Computed values

Calculations on Tb2GeBr2 (P-3m1, #164) with r2SCAN+rVV10 yield a heat of formation of -1.70 eV per atom.